Calculated properties

According to r2SCAN+rVV10 on rev-vdW-DF2 geometries, an ordered monolayer of the phosphonic acid C2H7O3P (R-PO(OH)2 → RPO3H* + ½ H2, R = ethyl) on bare Cu(100) (3.94 molecules per nm², 1 per cell) (remark: this kind of calculation missed its lab check; such changes were mostly too negative) has a coating-induced work function change of -1.34 eV.

According to PBEsol on HSE06 geometries, a substitutional platinum dopant in diamond cubic elemental silicon (charge -1, spin 1/2, about C1 symmetry, nucleus: Si with 4 Si at 2.35 to 2.38 Å, 3.76 Å from the atom with the most spin) (remark: not the lowest state that a search found; the ground state is unsure; rough, as it's sensitive to the k-mesh; the isotropic part lacks core polarization) has a ²⁹Si isotropic hf coupling (Axx + Ayy + Azz)/3 of -13.6 MHz and a silicon-29 dipolar hyperfine coupling constant (A∥ − A_iso)/2 of -2.23 MHz.

At the RPBE//rev-vdW-DF2 level, the reaction Ir(acac)3* → Ir(CH3C(O)CC(CH3)O)(acac)2* + H* on Ir(111) precovered with 1.9 acac per nm² (1.61 nm² cell, acac: acetylacetonate) (remark: the barrier may be too high, as the path starts above the reactants' lowest state; the reactant is unbound in this method, so this means little) shows an activation energy from the adsorbed reactant of 4.11 eV.

According to HSE06 ΔSCF on r2SCAN geometries, the metal atom (of those within 4 Å) whose 1s level changes most at interstitial H (charge +1) in InGaZnO4 (amorphous, quench rate = 3 K/ps) (remark: not checked against measurements; a learned potential made the glass; some sites include a lasting rearrangement of the glass) has a Ga 2p ΔBE spread (1σ over the 5 selected sites that are Ga) of 0.29 eV and an In 3d ΔBE spread (1σ over the 15 selected sites that are In) of 0.26 eV.